Calculated properties

[r²SCAN+rVV10] BH3 adsorbed on bare CoSi2(111), ending in a Si-Co-Si trilayer, coverage 0.91 per nm², intact: shortest bond from adsorbate B to surface Co = 2.29 Å, shortest bond from adsorbate B to surface Si = 2.04 Å, shortest bond from adsorbate H to surface Co = 1.58 Å, largest change in B-H bond length on adsorption = 0.197 Å
[rev-vdW-DF2] BHN(C(CH₃)(NCH(CH₃)₂))(CH(CH₃)₂) adsorbed on the Co(0001) surface: shortest bond from adsorbate B to surface Co = 1.89 Å, shortest bond from adsorbate H to surface Co = 1.54 Å, shortest bond from adsorbate N to surface Co = 2.03 Å, B-H bond length within the adsorbate = 1.43 Å, B-N bond length within the adsorbate = 1.46 Å, longest N-C bond length within the adsorbate = 1.49 Å